Calculated properties

polar orthorhombic (Pca21) Hf$_{0.5}$Zr$_{0.5}$O$_2$ with Be on 3.12% of the cation sites and compensating vacancies on 1.56% of the O sites, -2% biaxial strain relative to the polar phase's (111) plane, lowest-energy orientation for this phase, one Zr$_{16}$Hf$_{15}$BeO$_{63}$ SQS cell by DFT (r2SCAN) (remark: not checked against measurements) -> energy relative to the polar orthorhombic Pca2_1 film 0.0 meV per formula unit
monoclinic (P21/c) ZrO2 with Ga on 6.25% of the cation sites and compensating vacancies on 1.56% of the O sites, clamped to the polar phase's (001) plane at +3% biaxial strain, in its own lowest orientation, one quasi-random Zr30Ga2O63 cell by DFT (PBEsol) (remark: not checked against measurements; the polar phase is strongly distorted) -> energy relative to the polar orthorhombic Pca2_1 film -101.0 meV per formula unit
Ba:ZrO$_2$ in the antipolar Pbca phase, 6.25 cation% Ba, with compensating V_O on 3.12% of O sites, +2% biaxial strain relative to the polar phase's (001) plane, lowest-energy orientation for this phase, one Zr$_{30}$Ba$_2$O$_{62}$ SQS cell by DFT (r2SCAN) (remark: not checked against measurements) -> energy relative to the polar orthorhombic Pca2_1 film -30.3 meV per formula unit
La-doped, O-deficient tetragonal HfO$_2$ (P42/nmc) with La on 6.25% of cation sites and compensating vacancies on 1.56% of O sites, 0% biaxial strain relative to the polar phase's (111) plane, lowest-energy orientation for this phase, one Hf$_{30}$La$_2$O$_{63}$ SQS cell by r2SCAN+rVV10 (remark: this method missed its lab check; the tetragonal cell is distorted, and is tetragonal only on average) -> energy relative to the polar orthorhombic Pca2_1 film 30.9 meV per formula unit
ZrO$_2$ with the monoclinic P21/c structure, Ga acceptors on 12.5% of the cation sublattice, O-site vacancies (3.12%) providing charge compensation, +2% biaxial strain relative to the polar phase's (111) plane, lowest-energy orientation for this phase, one Zr$_{28}$Ga$_4$O$_{62}$ SQS cell by DFT (PBEsol) (remark: not checked against measurements; the polar phase is strongly distorted) -> energy relative to the polar orthorhombic Pca2_1 film 3.6 meV per formula unit
monoclinic (P21/c) HfO2 with Sc on 6.25% of the cation sites and compensating vacancies on 1.56% of the O sites, clamped to the polar phase's (111) plane at -1% biaxial strain, in its own lowest orientation, one quasi-random Hf30Sc2O63 cell by r2SCAN+rVV10 (remark: not checked against measurements; the monoclinic phase is strongly distorted) -> energy relative to the polar orthorhombic Pca2_1 film 27.8 meV per formula unit
antipolar o-HfO$_2$ (Pbca) with 3.12% anion-site N doping compensated by V_O on 1.56% of O sites, constrained to polar-phase (111) (ε$_{biaxial}$ = 0%), own most stable orientation, Hf$_{32}$O$_{61}$N$_2$ per cell by DFT (r2SCAN) (remark: not checked against measurements) -> energy relative to the polar orthorhombic Pca2_1 film -12.9 meV per formula unit
monoclinic (P21/c) HfO2 with Al on 12.5% of the cation sites and compensating vacancies on 3.12% of the O sites, clamped to the polar phase's (001) plane at -2% biaxial strain, in its own lowest orientation, one quasi-random Hf28Al4O62 cell by HSE06 on r2SCAN+rVV10 geometries (remark: not checked against measurements; a more distorted form of the stress-free polar phase is lower) -> energy relative to the polar orthorhombic Pca2_1 film -78.5 meV per formula unit
antipolar o-Hf$_{0.5}$Zr$_{0.5}$O$_2$ (Pbca) with 3.12% anion-site N doping compensated by V_O on 1.56% of O sites, -2% biaxial strain relative to the polar phase's (111) plane, lowest-energy orientation for this phase, one Hf$_{16}$Zr$_{16}$O$_{61}$N$_2$ SQS cell by DFT (LDA) (remark: not checked against measurements) -> energy relative to the polar orthorhombic Pca2_1 film -13.5 meV per formula unit
polar orthorhombic (Pca21) ZrO2 with La on 6.25% of the cation sites and compensating vacancies on 1.56% of the O sites, clamped to the polar phase's (111) plane at +1% biaxial strain, in its own lowest orientation, one quasi-random Zr30La2O63 cell by DFT (r2SCAN) (remark: not checked against measurements) -> energy relative to the polar orthorhombic Pca2_1 film 0.0 meV per formula unit
Zn-doped, O-deficient tetragonal ZrO$_2$ (P42/nmc) with Zn on 3.12% of cation sites and compensating vacancies on 1.56% of O sites, 0% biaxial strain relative to the polar phase's (001) plane, lowest-energy orientation for this phase, one Zr$_{31}$ZnO$_{63}$ SQS cell by DFT (LDA) (remark: the same calculation in r2SCAN+rVV10 missed its lab check) -> energy relative to the polar orthorhombic Pca2_1 film 7.1 meV per formula unit
polar orthorhombic (Pca21) Hf0.5Zr0.5O2 with Sc on 12.5% of the cation sites and compensating vacancies on 3.12% of the O sites, clamped to the polar phase's (111) plane at 0% biaxial strain, in its own lowest orientation, one quasi-random Hf14Zr14Sc4O62 cell by HSE06 on r2SCAN+rVV10 geometries (remark: not checked against measurements) -> energy relative to the polar orthorhombic Pca2_1 film 0.0 meV per formula unit